formula & space group & theory & bulk modulus [GPa] \\
\hline
Al$_{2}$InP$_{2}$As & No. 119 & LDA & 78 \\
ordered CsLaS$_{0.5}$Se$_{1.5}$ & No. 156 & PET-MAD-S 1.6 (machine-learned potential) & 34 \\
AlSc$_{3}$Si$_{2}$ & No. 71 & optPBE-vdW & 91 \\
PbSi$_{5}$C$_{6}$ & No. 25 & r²SCAN & 201 \\
InLa$_{7}$ & No. 225 & GGA-PBEsol & 35 \\
PbLiSeI & No. 160 & GGA-PBEsol & 30 \\
Al$_{2}$Cu$_{3}$AgNi & No. 8 & MACE-MPA-0 (machine-learned potential) & 126 \\
ordered Cd$_{0.2}$Zn$_{0.8}$O & No. 12 & GGA-PBEsol & 170 \\
In$_{5}$CuS$_{4}$Se$_{4}$ & No. 111 & GGA-PBEsol & 32 \\
Sn$_{3}$Zr$_{2}$S$_{10}$ & No. 164 & rVV10 & 37 \\
GaIn$_{2}$PSb$_{2}$ & No. 156 & PET-OMat-S (machine-learned potential) & 44 \\
Sr2ZnTeO6 & C2/m & SevenNet-0 (machine-learned potential) & 115 \\